Computed values

## tetragonal CuAu (space group P4/mmm), on the lattice of CuIn
DFT (PBE) results
electronic DOS in a window of about ±0.2 eV centered on the Fermi energy: 0.343 states/eV per atom

## cubic Eu3CdO4 (space group Pm-3m)
DFT (PBE) results
electronic DOS in a window of about ±0.2 eV centered on the Fermi energy: 0.958 states/eV per atom
spin polarization near the Fermi level: 92.60 %
polycrystalline shear modulus in the Voigt-Reuss-Hill approximation: 48.82 GPa
Young's modulus E in the Hill approximation: 125.0 GPa
C11: 169.7 GPa
C12: 57.66 GPa

## orthorhombic NiSi (space group Pnma)
WC results
electronic DOS in a window of about ±0.2 eV centered on the Fermi energy: 0.287 states/eV per atom

## delta′-NbN, -0.8% uniaxial strain along [1-100]
DFT (r2SCAN) results
electronic DOS in a window of about ±0.2 eV centered on the Fermi energy: 0.287 states/eV per atom
avg. Fermi velocity vF: 4.327 10⁵ m/s
ΔE vs. the undeformed cell: 0.493 meV per atom
stress along the uniaxial loading direction (positive for tension): -2.228 GPa